Computed values

bare Mo(110), MoCl5 adsorbed on a full inhibitor layer of tris(dimethylamino)(methyl)silane (bound by SiMe(NMe2)3 → SiC5H15N2* + C2H6N*; 1.3 per nm²), 1.54 nm² cell, gas at 10 Pa by transition-state theory on rev-vdW-DF2//r²SCAN+rVV10 (remark: not checked against measurements; the adsorbed precursor is ionized, so this holds only at about one per cell; with estimated vibrations) → log10 of the equilibrium fractional coverage of the molecular (non-dissociated) precursor state at 400 °C, ignoring its reactions -0.3
bare Cu(111), RuO4 adsorbed on a full inhibitor layer of iodoethane (bound by EtI → C2H5* + I*; 2.7 per nm²), less one molecule per cell,, 1.48 nm² cell, gas at 10 Pa by transition-state theory on rev-vdW-DF2//r²SCAN+rVV10 (remark: not checked against measurements; with estimated vibrations) → log10 of the equilibrium fractional coverage of the molecular (non-dissociated) precursor state at 250 °C, ignoring its reactions 0.0
clean ruthenium (0001) surface, bis(acetylacetonato)dicarbonylruthenium adsorbed, supercell area 1.57 nm², p$_{gas}$ = 10 Pa by transition-state theory on optB88-vdW//r²SCAN+rVV10 (remark: not checked against measurements; the adsorbed molecule has a nearly broken bond) → log10 of the equilibrium fractional coverage of the molecular (non-dissociated) precursor state at 250 °C, ignoring its reactions 0.0
amorphous HfO$_2$ surface with an OH density of 6.7 nm⁻², bis(ethylcyclopentadienyl)ruthenium adsorbed on a full inhibitor layer of acetylacetone (enol) (bound by Hacac + OH* → C5H7O2* + H2O; 3.3 per nm²), less one molecule per cell,, supercell area 1.19 nm², p$_{gas}$ = 10 Pa by transition-state theory on r²SCAN+rVV10 (remark: not checked against measurements; crowded by its periodic images; one patch of a glass that a learned potential made; with estimated vibrations) → log10 of the equilibrium fractional coverage of the molecular (non-dissociated) precursor state at 250 °C, ignoring its reactions -7.5
non-crystalline Si$_3$N$_4$ with 4.3 surface NH$_2$ and 4.3 surface NH per square nanometer, tetrakis(dimethylamido)hafnium adsorbed on a full inhibitor layer of butyltrihydroxysilane (bound by Si(nBu)(OH)3 + NH2* → SiC4H11O3* + NH3; 3.4 per nm²), supercell area 1.16 nm², p$_{gas}$ = 10 Pa by transition-state theory on HSE06-D3(BJ)//r²SCAN+rVV10 (remark: not checked against measurements; one patch of a glass that a learned potential made; the slab has a lower form; with estimated vibrations) → log10 of the equilibrium fractional coverage of the molecular (non-dissociated) precursor state at 250 °C, ignoring its reactions -8.6
clean cobalt (0001) surface, bis(ethylcyclopentadienyl)ruthenium adsorbed on a full inhibitor layer of acetic acid (bound by AcOH → C2H3O2* + ½ H2; 6.8 per nm²), less one molecule per cell,, supercell area 1.47 nm², p$_{gas}$ = 10 Pa by transition-state theory on r²SCAN+rVV10 (remark: not checked against measurements; with estimated vibrations) → log10 of the equilibrium fractional coverage of the molecular (non-dissociated) precursor state at 250 °C, ignoring its reactions -11.6
amorphous SiO2 with 4.1 OH per nm², MoO2Cl2 adsorbed on a full inhibitor layer of tris(dimethylamino)(methyl)silane (bound by SiMe(NMe2)3 + H* → SiC5H15N2* + C2H7N; 1.4 per nm²), 1.45 nm² cell, gas at 10 Pa by transition-state theory on rev-vdW-DF2//r²SCAN+rVV10 (remark: not checked against measurements; one patch of a glass that a learned potential made; the slab has a lower form; with estimated vibrations) → log10 of the equilibrium fractional coverage of the molecular (non-dissociated) precursor state at 400 °C, ignoring its reactions -10.7
clean tungsten (110) surface, HfCl4 adsorbed on a full inhibitor layer of diethyl disulfide (bound by Et2S2 → 2 C2H5S*; 2.7 per nm²), less one molecule per cell,, supercell area 1.48 nm², p$_{gas}$ = 10 Pa by transition-state theory on r²SCAN+rVV10 (remark: not checked against measurements; it binds more strongly between the inhibitors; with estimated vibrations) → log10 of the equilibrium fractional coverage of the molecular (non-dissociated) precursor state at 250 °C, ignoring its reactions -7.5
bare TiN(100), SiH2I2 adsorbed on a full inhibitor layer of aniline (bound by aniline → C6H6N* + ½ H2; 4.5 per nm²), 1.78 nm² cell, gas at 10 Pa by transition-state theory on rev-vdW-DF2//r²SCAN+rVV10 (remark: not checked against measurements; with estimated vibrations) → log10 of the equilibrium fractional coverage of the molecular (non-dissociated) precursor state at 400 °C, ignoring its reactions -11.5
amorphous TiO$_2$ surface with an OH density of 4.1 nm⁻², MoCl5 adsorbed on a full inhibitor layer of (dimethylamino)trimethylsilane (bound by SiMe3(NMe2) + H* → SiC3H9* + C2H7N; 3.4 per nm²), supercell area 1.46 nm², p$_{gas}$ = 10 Pa by transition-state theory on rev-vdW-DF2//r²SCAN+rVV10 (remark: not checked against measurements; one patch of a glass that a learned potential made; with estimated vibrations) → log10 of the equilibrium fractional coverage of the molecular (non-dissociated) precursor state at 400 °C, ignoring its reactions -9.8
bare Pt(111), tetrakis(dimethylamido)hafnium adsorbed on a full inhibitor layer of 3-hexyne (bound by hexyne → C6H9* + ½ H2; 3.0 per nm²), 1.67 nm² cell, gas at 10 Pa by transition-state theory on optB88-vdW//r²SCAN+rVV10 (remark: not checked against measurements; with estimated vibrations) → log10 of the equilibrium fractional coverage of the molecular (non-dissociated) precursor state at 250 °C, ignoring its reactions -6.9
Si(100)-(2×1) with Cl-Si-Si-Cl surface dimers (one Cl per dimer atom), PH3 adsorbed, supercell area 1.18 nm², p$_{gas}$ = 10 Pa by transition-state theory on optB88-vdW//r²SCAN+rVV10 (remark: not checked against measurements) → log10 of the equilibrium fractional coverage of the molecular (non-dissociated) precursor state at 250 °C, ignoring its reactions -7.9
hydroxylated m-ZrO$_2$($\bar{1}$11) with 4.5 bridging OH/nm², H2 adsorbed on a full inhibitor layer of acetylacetone (enol) (bound by Hacac + OH* → C5H7O2* + H2O; 3.0 per nm²), supercell area 1.33 nm², p$_{gas}$ = 10 Pa by transition-state theory on ωB97M-V//r²SCAN+rVV10 (remark: r2SCAN+rVV10 missed its lab check on layers' densities and losses) → log10 of the equilibrium fractional coverage of the molecular (non-dissociated) precursor state at 250 °C, ignoring its reactions -8.5
amorphous Al$_2$O$_3$ surface with an OH density of 7.2 nm⁻², MoO2Cl2 adsorbed on a full inhibitor layer of chlorotrimethylsilane (bound by SiMe3Cl + H* → SiC3H9* + HCl; 2.7 per nm²), less one molecule per cell,, supercell area 1.11 nm², p$_{gas}$ = 10 Pa by transition-state theory on rev-vdW-DF2//r²SCAN+rVV10 (remark: not checked against measurements; one patch of a glass that a learned potential made; the slab has a lower form; with estimated vibrations) → log10 of the equilibrium fractional coverage of the molecular (non-dissociated) precursor state at 400 °C, ignoring its reactions -6.9
amorphous MoO3 with 4.1 OH per nm² (a model of molybdenum's native oxide), HfCl4 adsorbed on a full inhibitor layer of acetic acid (bound by AcOH + OH* → C2H3O2* + H2O; 4.1 per nm²), less one molecule per cell,, 1.46 nm² cell, gas at 10 Pa by transition-state theory on ωB97M-V//r²SCAN+rVV10 (remark: not checked against measurements; a better pose may have been missed; a structure isn't fully relaxed; one patch of a glass that a learned potential made; the reference layer relaxed to a lower form; with estimated vibrations) → log10 of the equilibrium fractional coverage of the molecular (non-dissociated) precursor state at 250 °C, ignoring its reactions -2.4
Si0.5Ge0.5(100), with OH on each dimer's Si and H on its Ge, on alternate sides of the row, (dimethylamino)trimethylsilane adsorbed, 1.22 nm² cell, gas at 10 Pa by transition-state theory on r²SCAN+rVV10 (remark: not checked against measurements; one random arrangement of the alloy) → log10 of the equilibrium fractional coverage of the molecular (non-dissociated) precursor state at 250 °C, ignoring its reactions -6.3
native oxide of tungsten, modeled as amorphous WO$_3$ with 4.1 OH per nm², (cyclopentadienyl)tris(dimethylamido)hafnium adsorbed, supercell area 1.46 nm², p$_{gas}$ = 10 Pa by transition-state theory on optB88-vdW//r²SCAN+rVV10 (remark: not checked against measurements; one patch of a glass that a learned potential made) → log10 of the equilibrium fractional coverage of the molecular (non-dissociated) precursor state at 250 °C, ignoring its reactions -1.3